Calculated properties

[r2SCAN+rVV10 shifted to the HSE06 gap] monoclinic Cd₃PI₂Br (space group No. 6): refractive index at long wavelengths = 2.24, electronic permittivity = 5.01, refractive index at 589 nm = 2.42, birefringence at long wavelengths = 0.015, birefringence at 589 nm = 0.055, onset of direct absorption at 1 per μm = 2.29 eV